HSE03 run on Hg3STe2 (space group Cmc21), (100) surface, 6.7 Å film finished: electron affinity = 4.06 eV
DFT (r2SCAN) run on lacunar spinel V4GeSe8 (space group F-43m) finished: density of states within about 0.4 eV of the Fermi level = 0.423 states/eV per atom, spin polarisation near the Fermi level = -31.91 %, largest spin moment on one atom = 1.135 μB
SG4 run on GaMgRu, slab cut parallel to the (110) plane, ≈14 Å thick, Ga → Sn substitution at the outermost Ga sites finished: computed band gap = 0.00 eV
hybrid DFT (HSE06) run on CuIr3Zn4 (space group I4/mmm, #139) finished: density of states within about 0.2 eV of the Fermi level = 0.248 states/eV per atom
r2SCAN+D3(BJ) run on LaSc2Zn (space group P4/mmm, #123), neutral antisite La on the Sc sublattice, 32-atom supercell finished: density of states within about 0.4 eV of the Fermi level = 1.067 states/eV per atom
DFT (PBEsol) run on FeO6RuSr (space group P312, #149), (11-20) facet, 10.1 Å slab (remark: doubtful: the cell isn't fully relaxed) finished: magnetic moment = 0.22 μB/atom
DFT (r2SCAN) run on Al2AsBP2 (space group I-4m2, #119), (100) facet, 7.3 Å slab finished: electron affinity = 4.74 eV
HSEsol run on BiO6ScSr2 (space group R-3, #148), (11-20) facet, 11.6 Å slab finished: ionization potential = 6.96 eV